According to PBEsol, Ag3Sr (Pm-3m, no. 221) (remark: doubtful: the cell and its end members may not have kept one structure) has an energy of mixing from Sr and Ag in the Fm-3m structure of 23.28 meV/atom.